Simulation summary

| Compound | Space group | System | measured | Method | Remark | Theoretical band gap [eV] |
|---|---|---|---|---|---|---|
| GaNi8Pt2(0 0 1) | C2/m | d_slab = 10.9 Å | - | HSEsol | - | 0.0 |
| Al3BN2P2 | P3m1 | (11-20) surface, 8.2 Å film | - | rev-vdW-DF2 | - | 1.1 |
| NbW5Mo4 | P4/mmm | (110) surface, 6.7 Å film | - | PBEsol | - | 0.0 |
| AlNiHf(10-10) | P-62m | d_slab = 11.8 Å | - | r2SCAN | - | 0.0 |
| KAgF6 | R-3m | (11-20) surface, 11.5 Å film | - | HSE06 | - | 3.5 |
| Pt2RhSc | C2/m | - | - | HSE06 | - | 0.0 |
| NbHf3VC5 | Imm2 | - | - | r2SCAN | - | 0.0 |
| Mg2AsSb3 | Cmc21 | - | - | r2SCAN | doubtful: the gap is so narrow that the bands may be crossed or inverted | 0.1 |
| AlIn2NAs2(11-20) | P3m1 | d_slab = 3.9 Å | - | HSEsol | - | 2.4 |
| PdS(1 0 1) | P42/mmc | d_slab = 12.1 Å | PdS (P42/m): band gap = 1.6 eV (approximate, n-type) | HSE06 | - | 1.1 |
| CuPdHf2(1 1 0) | P4/mmm | d_slab = 6.9 Å | - | r2SCAN | - | 0.0 |
| Ag2Zn2TeO6 | C2/m | (010) surface, 4.6 Å film | - | PBEsol | - | 1.0 |